First-principles data

Crystal & Symmetry & System & Method & Result \\
\hline
tetragonal TaRhAl2 & P4/mmm & tungsten replacing tantalum, 1 of 8 replaced & GGA-PBEsol & substitution energy 0.81 eV \\
rhombohedral Ge2BiGaTe5 & R3m & neutral vacant germanium site (site 2 of 2), 36 atoms per supercell & rVV10 & density of states within about 0.4 eV of the Fermi level 0.473 states/eV per atom \\